Calculated properties

beta-Sn3N4 (P63/m), Ge substituting for N (site 1 of 2), 1 in 16 by GGA-PBE (remark: doubtful) → net μ$_{spin}$ per cell 0.323 μ_B, maximum site-projected spin moment 0.019 μ_B
WTi$_7$N$_8$ (P-3m1), neutral vacancy on the Ti sublattice (site 1 of 3), calculated in a cell of 32 atoms by GGA-PBEsol → electronic DOS in a window of about ±0.4 eV centered on the Fermi energy 0.498 states/eV per atom
HfNBr (Pmmn), freestanding sheet, 2-layer by r²SCAN+rVV10 → computed smallest direct gap 2.522 eV
BPS$_4$(100) surface (I-4), 10.6 Å thick by PBE0@PBE → EA 2.6 eV